| compound | space group | method | formation energy [eV per atom] |
|---|---|---|---|
| Ta2AsP | Imm2 | r²SCAN | -0.82 |
| stranskiite (CuZn2As2O8) | - | r²SCAN | -1.40 |